* gas-phase silylation Ru(C2H5)Cp(CO)2 + Si2H6 → Ru(SiH3)Cp(CO)2 + SiH3CH2CH3: ωB97M-V//ωB97X-D3(BJ) Eckart tunnelling factor κ at 100 °C for the highest TS 1, Eckart tunnelling factor κ at 200 °C for the highest TS 1, Eckart tunnelling factor κ at 300 °C for the highest TS 1, Eckart tunnelling factor κ at 400 °C for the highest TS 1
* the gas-phase addition MoO2Cl2 + H2 → MoH(O)(OH)Cl2: ωB97M-V//ωB97X-D3(BJ) Eckart tunnelling factor κ at 100 °C for the highest TS 20, Eckart tunnelling factor κ at 200 °C for the highest TS 4.5, Eckart tunnelling factor κ at 300 °C for the highest TS 2.5, Eckart tunnelling factor κ at 400 °C for the highest TS 1.9
* addition channel of the gas-phase WO2Cl2 + BH3 reaction leading to WH(O)(BH2O)Cl2: ωB97M-V//ωB97X-D3(BJ) Eckart tunnelling factor κ at 100 °C for the highest TS 1, Eckart tunnelling factor κ at 200 °C for the highest TS 1, Eckart tunnelling factor κ at 300 °C for the highest TS 1, Eckart tunnelling factor κ at 400 °C for the highest TS 1
* gas-phase reaction WCl5 + cyclo[OSiH2OSiH2] → W(OSiH2OSiH2Cl)Cl4, second reactant: a molecular model of a siloxane ring of two Si; surface modeled: silica: ωB97M-V//ωB97X-D3(BJ) Eckart tunnelling factor κ at 100 °C for the highest TS 1, Eckart tunnelling factor κ at 200 °C for the highest TS 1, Eckart tunnelling factor κ at 300 °C for the highest TS 1, Eckart tunnelling factor κ at 400 °C for the highest TS 1
* bimolecular oxidative-addition reaction between Ir(CH2CHCH2)(CO)3(g) and Si2H6(g) producing Ir(CH2CHCH2)(SiH3)2(CO)3(g): ωB97M-V//ωB97X-D3(BJ) Eckart tunnelling factor κ at 100 °C for the highest TS 1, Eckart tunnelling factor κ at 200 °C for the highest TS 1, Eckart tunnelling factor κ at 300 °C for the highest TS 1, Eckart tunnelling factor κ at 400 °C for the highest TS 1
* gas-phase reaction HfCp2Cl2 + SiH3OH → Hf(OSiH3)Cp2Cl + HCl, second reactant: a molecular model of a lone silanol, in its smallest model; surface modeled: silica: ωB97M-V//ωB97X-D3(BJ) Eckart tunnelling factor κ at 100 °C for the highest TS 1, Eckart tunnelling factor κ at 200 °C for the highest TS 1, Eckart tunnelling factor κ at 300 °C for the highest TS 1, Eckart tunnelling factor κ at 400 °C for the highest TS 1
* gas-phase reaction Ru(C2H5)Cp(CO) + Si(NH2)4 → RuH(NHSi(NH2)3)(C2H5)Cp(CO), second reactant: a molecular model of an amino group; surface modeled: silicon nitride: ωB97M-V//ωB97X-D3(BJ) Eckart tunnelling factor κ at 100 °C for the highest TS 1.5, Eckart tunnelling factor κ at 200 °C for the highest TS 1.3, Eckart tunnelling factor κ at 300 °C for the highest TS 1.2, Eckart tunnelling factor κ at 400 °C for the highest TS 1.1
* the gas-phase oxidative addition Ru(tmm)(CO)2 + N2H4 → Ru(NH2)2(tmm)(CO)2, tmm: trimethylenemethane: ωB97M-V//ωB97X-D3(BJ) (remark: spin-contaminated) Eckart transmission coefficient at 100 °C for the highest-energy transition state of the singlet path 2, Eckart transmission coefficient at 200 °C for the highest-energy transition state of the singlet path 1.5, Eckart transmission coefficient at 300 °C for the highest-energy transition state of the singlet path 1.3, Eckart transmission coefficient at 400 °C for the highest-energy transition state of the singlet path 1.2
* SiH2I2 + HCOOH → SiHI2OCHO + H2 (gas-phase protonolysis): ωB97M-V//ωB97X-D3(BJ) Eckart tunnelling factor κ at 100 °C for the highest TS 2.3, Eckart tunnelling factor κ at 200 °C for the highest TS 1.6, Eckart tunnelling factor κ at 300 °C for the highest TS 1.4, Eckart tunnelling factor κ at 400 °C for the highest TS 1.3
* gas-phase silylation Ir(MeCp)(cod) + SiH4 → Ir(SiH3)(cod) + MeCpH, MeCpH: 1-methylcyclopentadiene, cod: 1,5-cyclooctadiene: ωB97M-V//ωB97X-D3(BJ) Eckart tunnelling factor κ at 100 °C for the highest TS 1, Eckart tunnelling factor κ at 200 °C for the highest TS 1, Eckart tunnelling factor κ at 300 °C for the highest TS 1, Eckart tunnelling factor κ at 400 °C for the highest TS 1
* gas-phase abstraction Ni(tmeda)Cl2 + CH3 → Ni(CH3N(CH3)CH2CHN(CH3)CH3)Cl2 + CH4, tmeda: tetramethylethylenediamine: ωB97M-V//ωB97X-D3(BJ) (remark: spin-contaminated) Eckart tunnelling factor κ at 100 °C for the highest TS 11, Eckart tunnelling factor κ at 200 °C for the highest TS 4, Eckart tunnelling factor κ at 300 °C for the highest TS 2.5, Eckart tunnelling factor κ at 400 °C for the highest TS 1.9
* gas-phase ligand exchange Al(CH3CH(CH3)O)(CH3)2 + Si2H6 → AlH(CH3)2 + CH3CH(CH3)OSiH2SiH3: ωB97M-V//ωB97X-D3(BJ) Eckart tunnelling factor κ at 100 °C for the highest TS 1, Eckart tunnelling factor κ at 200 °C for the highest TS 1, Eckart tunnelling factor κ at 300 °C for the highest TS 1, Eckart tunnelling factor κ at 400 °C for the highest TS 1
* addition channel of the gas-phase MoO2F2 + SiH4 reaction leading to MoO(SiH3)(OH)F2: ωB97M-V//ωB97X-D3(BJ) Eckart tunnelling factor κ at 100 °C for the highest TS 6.9, Eckart tunnelling factor κ at 200 °C for the highest TS 2.8, Eckart tunnelling factor κ at 300 °C for the highest TS 1.9, Eckart tunnelling factor κ at 400 °C for the highest TS 1.6
* gas-phase oxidative addition CoCp(CO) + CH3OH → CoH(CH3O)Cp(CO): ωB97M-V//ωB97X-D3(BJ) Eckart transmission coefficient at 100 °C for the highest-energy transition state of the singlet path 2.4, Eckart transmission coefficient at 200 °C for the highest-energy transition state of the singlet path 1.7, Eckart transmission coefficient at 300 °C for the highest-energy transition state of the singlet path 1.4, Eckart transmission coefficient at 400 °C for the highest-energy transition state of the singlet path 1.3
* the gas-phase reaction Hf(CH3O)(MeCp)2(CH3) + HOSiH2OSiH2OH → Hf(OSiH2OSiH2OH)(MeCp)2(CH3) + CH3OH, second reactant: a molecular model of a pair of neighbouring silanols; surface modeled: silica: ωB97M-V//ωB97X-D3(BJ) Eckart tunnelling factor κ at 100 °C for the highest TS 1, Eckart tunnelling factor κ at 200 °C for the highest TS 1, Eckart tunnelling factor κ at 300 °C for the highest TS 1, Eckart tunnelling factor κ at 400 °C for the highest TS 1
* Rh(CH2CHCH2)(CO)2 + HCOOH → Rh(HCOO)(CO)2 + CH3CHCH2 (gas-phase protonolysis): ωB97M-V//ωB97X-D3(BJ) Eckart tunnelling factor κ at 100 °C for the highest TS 5.1, Eckart tunnelling factor κ at 200 °C for the highest TS 2.6, Eckart tunnelling factor κ at 300 °C for the highest TS 1.9, Eckart tunnelling factor κ at 400 °C for the highest TS 1.6
* the gas-phase silylation Rh(CH2CHCH2)3 + Si2H6 → Rh(CH2CHCH2)2(SiH3) + SiH3CH2CHCH2: ωB97M-V//ωB97X-D3(BJ) Eckart tunnelling factor κ at 100 °C for the highest TS 1, Eckart tunnelling factor κ at 200 °C for the highest TS 1, Eckart tunnelling factor κ at 300 °C for the highest TS 1, Eckart tunnelling factor κ at 400 °C for the highest TS 1
* addition channel of the gas-phase MoO2Br2 + SiH4 reaction leading to MoH(O)(SiH3O)Br2: ωB97M-V//ωB97X-D3(BJ) Eckart tunnelling factor κ at 100 °C for the highest TS 1.1, Eckart tunnelling factor κ at 200 °C for the highest TS 1.1, Eckart tunnelling factor κ at 300 °C for the highest TS 1, Eckart tunnelling factor κ at 400 °C for the highest TS 1
* the gas-phase ligand exchange Rh(CH2CHCHCH2)Cp + Al(CH3)3 → Rh(CH2CHCHCH2)(CH3) + Al(CH3)2Cp: ωB97M-V//ωB97X-D3(BJ) Eckart tunnelling factor κ at 100 °C for the highest TS 1, Eckart tunnelling factor κ at 200 °C for the highest TS 1, Eckart tunnelling factor κ at 300 °C for the highest TS 1, Eckart tunnelling factor κ at 400 °C for the highest TS 1
* gas-phase abstraction Ir(EtCp)(chd) + OH → Ir(cyclo[C(CH2CH2)CHCHCHCH])(chd) + H2O, chd: 1,3-cyclohexadiene: ωB97M-V//ωB97X-D3(BJ) Eckart tunnelling factor κ at 100 °C for the highest TS 1, Eckart tunnelling factor κ at 200 °C for the highest TS 1, Eckart tunnelling factor κ at 300 °C for the highest TS 1, Eckart tunnelling factor κ at 400 °C for the highest TS 1
* gas-phase ligand exchange Ir(MeCp)(cod) + AlH3 → IrH(cod) + AlH2(MeCp), cod: 1,5-cyclooctadiene: ωB97M-V//ωB97X-D3(BJ) Eckart tunnelling factor κ at 100 °C for the highest TS 1, Eckart tunnelling factor κ at 200 °C for the highest TS 1, Eckart tunnelling factor κ at 300 °C for the highest TS 1, Eckart tunnelling factor κ at 400 °C for the highest TS 1
* gas-phase ligand exchange between Si(CH3)3(N(CH3)2) and SiH2Cl2 to give SiCl(CH3)2(N(CH3)2) and SiH2ClCH3: ωB97M-V//ωB97X-D3(BJ) Eckart tunnelling factor κ at 100 °C for the highest TS 1, Eckart tunnelling factor κ at 200 °C for the highest TS 1, Eckart tunnelling factor κ at 300 °C for the highest TS 1, Eckart tunnelling factor κ at 400 °C for the highest TS 1
* the gas-phase reaction MoOF4 + Si(OH)2(OSiH3)2 → Mo(OSi(OH)(OSiH3)2)(OH)F4, second reactant: a molecular model of a geminal silanol; surface modeled: silica: ωB97M-V//ωB97X-D3(BJ) Eckart tunnelling factor κ at 100 °C for the highest TS 4.3, Eckart tunnelling factor κ at 200 °C for the highest TS 2.3, Eckart tunnelling factor κ at 300 °C for the highest TS 1.7, Eckart tunnelling factor κ at 400 °C for the highest TS 1.5
* gas-phase ligand exchange NbH3Cp2 + SiH3N(CH3)2 → NbH2(N(CH3)2)Cp2 + SiH4: ωB97M-V//ωB97X-D3(BJ) Eckart tunnelling factor κ at 100 °C for the highest TS 1.1, Eckart tunnelling factor κ at 200 °C for the highest TS 1, Eckart tunnelling factor κ at 300 °C for the highest TS 1, Eckart tunnelling factor κ at 400 °C for the highest TS 1
* gas-phase reaction HfCp2Cl2 + SiH(OSiH3)3 → Hf(Si(OSiH3)3)Cp2Cl + HCl, second reactant: a molecular model of a hydride; surface modeled: silica: ωB97M-V//ωB97X-D3(BJ) Eckart tunnelling factor κ at 100 °C for the highest TS 1.3, Eckart tunnelling factor κ at 200 °C for the highest TS 1.2, Eckart tunnelling factor κ at 300 °C for the highest TS 1.1, Eckart tunnelling factor κ at 400 °C for the highest TS 1.1
* MoO2I2 + N2H4 → MoO2(NH2NH)I + HI (gas-phase protonolysis): ωB97M-V//ωB97X-D3(BJ) Eckart tunnelling factor κ at 100 °C for the highest TS 1, Eckart tunnelling factor κ at 200 °C for the highest TS 1, Eckart tunnelling factor κ at 300 °C for the highest TS 1, Eckart tunnelling factor κ at 400 °C for the highest TS 1
* reaction Al(C2H5)3(g) + Si2H6(g) → Al(C2H5)2(SiH3)(g) + SiH3CH2CH3(g): ωB97M-V//ωB97X-D3(BJ) Eckart tunnelling factor κ at 100 °C for the highest TS 1.1, Eckart tunnelling factor κ at 200 °C for the highest TS 1, Eckart tunnelling factor κ at 300 °C for the highest TS 1, Eckart tunnelling factor κ at 400 °C for the highest TS 1
* gas-phase ligand exchange Ru(EtCp)(dmpd) + Al(CH3)3 → Ru(EtCp)(CH3) + Al(dmpd)(CH3)2, dmpd: 2,4-dimethylpentadienyl: ωB97M-V//ωB97X-D3(BJ) Eckart tunnelling factor κ at 100 °C for the highest TS 1, Eckart tunnelling factor κ at 200 °C for the highest TS 1, Eckart tunnelling factor κ at 300 °C for the highest TS 1, Eckart tunnelling factor κ at 400 °C for the highest TS 1
* gas-phase ligand exchange Mo(CH2CHCH2)Cp(CO)2 + AlH3 → MoH(CH2CHCH2)(CO)2 + AlH2Cp: ωB97M-V//ωB97X-D3(BJ) Eckart tunnelling factor κ at 100 °C for the highest TS 1, Eckart tunnelling factor κ at 200 °C for the highest TS 1, Eckart tunnelling factor κ at 300 °C for the highest TS 1, Eckart tunnelling factor κ at 400 °C for the highest TS 1
* the gas-phase reaction MoOF4 + Si(OH)3(Si(OH)3) → MoO(Si(OH)3)F3 + SiF(OH)3, second reactant: a molecular model of an oxygen vacancy, which is an Si-Si bond; surface modeled: silica: ωB97M-V//ωB97X-D3(BJ) (ωB97X-V for some structures) (remark: another of the model's groups binds in the highest saddle, which may lie too low) Eckart tunnelling factor κ at 100 °C for the highest TS 1, Eckart tunnelling factor κ at 200 °C for the highest TS 1, Eckart tunnelling factor κ at 300 °C for the highest TS 1, Eckart tunnelling factor κ at 400 °C for the highest TS 1
* the gas-phase reaction Mo(cyclo[CH2CHCHCHCHCHCH])(CO)2 + SiH3OH → MoH(cyclo[CH2CHCHCHCHCHCH])(OSiH3)(CO)2, second reactant: a molecular model of a lone silanol, in its smallest model; surface modeled: silica: ωB97M-V//ωB97X-D3(BJ) Eckart tunnelling factor κ at 100 °C for the highest TS 1.4, Eckart tunnelling factor κ at 200 °C for the highest TS 1.3, Eckart tunnelling factor κ at 300 °C for the highest TS 1.2, Eckart tunnelling factor κ at 400 °C for the highest TS 1.1
* gas-phase ligand-exchange reaction HfI4 + Si2H6 → HfHI3 + SiH3SiH2I: ωB97M-V//ωB97X-D3(BJ) Eckart tunnelling factor κ at 100 °C for the highest TS 1, Eckart tunnelling factor κ at 200 °C for the highest TS 1, Eckart tunnelling factor κ at 300 °C for the highest TS 1, Eckart tunnelling factor κ at 400 °C for the highest TS 1